In on Si's site with added H near the interface of HfO2/SiO2 on Si0.75Ge0.25(001) strained to Si, 3.0 Å into the Si0.75Ge0.25 from interface 1, the upper (001) face of Si0.75Ge0.25 against SiO2 by HSE06 (remark: one site in one model; not checked against measurements) -> binding energy (positive if bound) relative to interstitial H 6.6 Å into the Si0.75Ge0.25 (Fermi level at the VBM of Si0.75Ge0.25) 0.99 eV, binding energy (positive if bound) relative to interstitial H 6.6 Å into the Si0.75Ge0.25 (Fermi level at mid-gap of Si0.75Ge0.25) 1.12 eV, binding energy (positive if bound) relative to interstitial H 6.6 Å into the Si0.75Ge0.25 (Fermi level at the CBM of Si0.75Ge0.25) 0.29 eV